Simulation summary

At the MS-PBEl level, Mg2CdZn2O5 in I-4m2 shows an average electron effective mass of 0.24 m0.

At the DFT-r2SCAN level, calcium lanthanum zirconium oxide (CaLa2ZrO6) in R3 (remark: doubtful) shows an average electron effective mass of 1.44 m0.